Computed values

formula	case	functional	remark	result
clean W(110)	Hf(NO3)4 adsorbed on a full inhibitor layer of aniline (bound by aniline → C6H6N* + ½ H2; 2.7 per nm²), slab cell with a surface area of 1.48 nm²	r²SCAN+rVV10	not checked against measurements; the adsorbed precursor is ionized, so this holds only at about one per cell	molecular adsorption energy (negative if bound) -1.22 eV
clean TiN(100) surface	reaction SiC3H9* + Cl* → SiC2H6Cl* + CH3* at a full inhibitor layer of chlorotrimethylsilane (bound by SiMe3Cl → SiC3H9* + Cl*; 2.2 per nm²), slab cell with a surface area of 1.78 nm²	rev-vdW-DF2//r²SCAN+rVV10	r2SCAN+rVV10 missed its lab check on layers' densities and losses; the products may lie far above their lowest places	energy change of reaction, with the products still adsorbed 0.53 eV